WC gives Ge2MoTi in No. 187 a formation energy of -0.31 eV/atom.

MS2 predicts that ordered PbS0.5Se0.5 in No. 31 (remark: doubtful: it includes the strain energy of another functional's geometry) has a formation energy of -0.51 eV/atom.

PET-MAD-S 1.6 (machine-learned potential) gives ordered Mg0.25Zn0.25Cd0.5Te in No. 115 (1/1 superlattice) a formation energy of -0.71 eV/atom.

SevenNet-l3i5 (machine-learned potential) gives PdCoSi2 in Pmmn a formation energy of -0.34 eV/atom.

GGA-PBEsol predicts that C2NbSi in No. 186 has a formation energy of 0.13 eV/atom.

PBEsol+D3 gives a sheet of BiSbSeTe2 (remark: doubtful: it includes the strain energy of another functional's geometry) a formation energy of -0.13 eV/atom.

GGA-PBE gives CoGe2NiSi2 in No. 99 (1/1 superlattice) a formation energy of -0.28 eV/atom.

MACE-MPA-0 (machine-learned potential) predicts that AuMgNiZn in No. 123 (1/1 superlattice) has a formation energy of -0.28 eV/atom.

rSCAN predicts that In4AlGaN6 in Pm (1 + 1 superlattice) (remark: doubtful: it includes the strain energy of another functional's geometry) has a formation energy of -0.34 eV/atom.

r²SCAN predicts that Li4O6SeTe in No. 1 (1/1 superlattice) (remark: doubtful: it includes the strain energy of another functional's geometry) has a formation energy of -1.68 eV/atom.

PW91 predicts that ordered Ti2PI0.5Br0.5 in No. 187 (1/1 superlattice) (remark: doubtful: it includes the strain energy of another functional's geometry) has a formation energy of -0.76 eV/atom.

MS2 predicts that ordered W0.5Mo0.5SeS in No. 187 (2/2 superlattice) (remark: doubtful: it includes the strain energy of another functional's geometry) has a formation energy of -0.73 eV/atom.

MACE-MPA-0 (machine-learned potential) gives Sr2ZrSnO6 in P4/mmm a formation energy of -2.85 eV/atom.

GGA-PBE gives AlIn2Sb3 in No. 156 a formation energy of -0.12 eV/atom.

PBE+D4 predicts that Ba6Bi2NP in No. 187 (2/2 superlattice) has a formation energy of -0.85 eV/atom.

r²SCAN predicts that a two-dimensional structure of SSeZr (remark: doubtful: it includes the strain energy of another functional's geometry) has a formation energy of -1.69 eV/atom.

GGA-PBEsol gives ordered HgTe0.25S0.25Se0.5 in No. 156 (1/1 superlattice) a formation energy of -0.15 eV/atom.

GGA-PBEsol predicts that ordered NiGe0.5Si0.5 in No. 25 (remark: doubtful: it includes the strain energy of another functional's geometry) has a formation energy of -0.36 eV/atom.

PW91 gives AlCGaO in No. 156 (remark: doubtful: it includes the strain energy of another functional's geometry) a formation energy of -0.77 eV/atom.

r²SCAN predicts that Sr6SnGeO2 in Pmma (2 + 2 superlattice) has a formation energy of -1.64 eV/atom.

r²SCAN gives GeSiTaTi in No. 25 (remark: doubtful: it includes the strain energy of another functional's geometry) a formation energy of -0.31 eV/atom.

MS2 predicts that Na2BiSbS3Te in Cm (1 + 1 superlattice) (remark: doubtful: it includes the strain energy of another functional's geometry) has a formation energy of -0.67 eV/atom.

revTPSS gives MoN2V in No. 187 (remark: doubtful: it includes the strain energy of another functional's geometry) a formation energy of -0.81 eV/atom.

PBE+D3(BJ) predicts that a sheet of CuAl2S4 has a formation energy of -0.76 eV/atom.

MACE-MPA-0 (machine-learned potential) predicts that Ge2PdPt in No. 26 has a formation energy of -0.48 eV/atom.

GGA-PBE gives ordered In0.5Al0.25Ga0.25Sb in No. 160 (2/2 superlattice) a formation energy of -0.12 eV/atom.

PW91 gives ordered Mo0.5W0.5SiC2 in No. 156 (1/1 superlattice) a formation energy of 0.24 eV/atom.

PET-OMat-S (machine-learned potential) gives HfN3NbZr in No. 156 a formation energy of -1.54 eV/atom.

GGA-PBEsol gives ordered Cs0.25K0.25Na0.5Au in No. 47 (2/2 superlattice) a formation energy of -0.16 eV/atom.

GGA-PBEsol predicts that CdHg2Se3 in No. 5 has a formation energy of -0.28 eV/atom.

PET-MAD-S 1.6 (machine-learned potential) predicts that D019 Ti3Ga in P63/mmc has a formation energy of -0.37 eV/atom.

PET-OMat-S (machine-learned potential) gives KTlTeCl6 in F-43m (1 + 1 superlattice) a formation energy of -1.23 eV/atom.